When B on C's site next to B on C's site in 3C-SiC [F-43m] (3C polytype, charge +1, spin 1/2, about Cs symmetry, nucleus: Si with 3 C at 1.88 to 1.89 Å and 1 B at 1.96 Å, 1.96 Å from the atom with the most spin, mean of 2 alike) is calculated with hybrid DFT (HSE06) (remark: probably depends on the cell's size; the isotropic part lacks core polarization), the ²⁹Si a_iso is 13.0 MHz and the ²⁹Si dipolar hyperfine coupling T (A∥ = a_iso + 2T) is -4.42 MHz.

We ran hybrid DFT (HSE06) on a substitutional W impurity (W_Si) in diamond cubic Si [Fd-3m] (charge -1, spin 1/2, about D2d symmetry, nucleus: Si with 4 Si at 2.35 to 2.36 Å, 5.95 Å from the atom with the most spin, mean of 4 alike) (remark: the isotropic part lacks core polarization) and found that its ²⁹Si a_iso is -2.17 MHz and its ²⁹Si dipolar hyperfine coupling T (A∥ = a_iso + 2T) is -0.41 MHz.

When a P substitutional on Ge adjacent to the O interstitial (P_Ge–O_i) in zincblende SiGe (an ordered alloy, charge 0, spin 1/2, about Cs symmetry, nucleus: Si with 4 Ge at 2.40 to 2.41 Å, 5.99 Å from the atom with the most spin, mean of 2 alike) is calculated with PBEsol on HSE06 geometries (remark: this charge is never the stable one; probably depends on the cell's size; sensitive to the k-mesh; the isotropic part lacks core polarization), the ²⁹Si a_iso is -15.9 MHz and the ²⁹Si dipolar hyperfine coupling T (A∥ = a_iso + 2T) is -0.68 MHz.